Calculated properties

r2SCAN predicts that tetragonal YCo2RuC (P4/mmm, no. 123) has a shear elastic modulus of 89.2 GPa, a Young modulus of 228 GPa, a Poisson's ratio σ of 0.28, a density ρ of 8.27 g/cc, a bulk modulus −V(∂P/∂V) of 171 GPa and a universal anisotropy index A^U of 0.27. r2SCAN predicts that monoclinic Ca3Zn3Si (C2/m, no. 12) has a dip position in the reflection spectrum of 520 nm and a reflectance at the dip of 45 %. r2SCAN+U gives monoclinic RbPu2F8 (C2/m, no. 12) a Vzz(Rb) of 0.83 ×10²¹ V/m², an EFG asymmetry parameter η at the Rb site of 0.92, a Rb quadrupolar coupling constant CQ (absolute value) of 2.68 MHz and a frequency of the uppermost Rb NQR line of 1.51 MHz. r2SCAN gives orthorhombic TmCrB4 (Pbam, no. 55) an incompressibility of 212 GPa. r2SCAN predicts that monoclinic K4Ag3O6 (C2/m, no. 12) has a ΔEf of -0.87 eV atom⁻¹. r2SCAN predicts that Ba2SrOsO6 (I4/m) has a maximum spin moment within an atomic sphere of 0.85 μB. r2SCAN+U predicts that Mg6NiCoO8 (P4/mmm) has an avg. Bader charge (Mg) of 1.75 e, an avg. Bader charge (Ni) of 1.24 e, an avg. Bader charge (Co) of 1.32 e and an avg. Bader charge (O) of -1.63 e. r2SCAN gives orthorhombic YU3P4 (Cmmm, no. 65) an avg. Bader charge (Y) of 1.80 e, an avg. Bader charge (U) of 1.68 e and an avg. Bader charge (P) of -1.71 e. r2SCAN gives cubic ZrTiFe4 (F-43m, no. 216) a Bader volume averaged over Zr sites of 14.2 Å³, a Bader volume averaged over Ti sites of 11.4 Å³ and a Bader volume averaged over Fe sites of 14.8 Å³. r2SCAN gives orthorhombic MgAu3Ga (Pmmn, no. 59) a Fermi-level density of states g(EF) in the presence of SOC of 0.33 per eV per atom. r2SCAN predicts that orthorhombic Ti4ZnC2 (Cmcm, no. 63) has a reflectance at 450 nm of 43 %, a reflectance at 550 nm of 45 %, a reflectance at 633 nm of 46 % and a reflectance at 650 nm of 46 %. r2SCAN gives orthorhombic Ti4PdC2 (Cmcm, no. 63) an ε″ (interband, 0.5 eV) of 65, an ε″ (interband, 0.75 eV) of 50, an ε″ (interband, 1 eV) of 41, an ε″ (interband, 1.25 eV) of 27, an ε″ (interband, 1.5 eV) of 18 and an ε″ (interband, 2 eV) of 14.